Simulation summary

[r²SCAN] Ti-Ni-Al compound TiNi2Al5 (space group #139): enthalpy of formation = -0.57 eV per atom
[r²SCAN] Ni-Pd-In compound NiPd4In5 (space group #123): interband imaginary permittivity ε″ at 0.5 eV = 11, interband imaginary permittivity ε″ at 0.75 eV = 3.6, interband imaginary permittivity ε″ at 1 eV = 2.2, interband imaginary permittivity ε″ at 1.25 eV = 2.3, interband imaginary permittivity ε″ at 1.5 eV = 3.8, interband imaginary permittivity ε″ at 2 eV = 8.2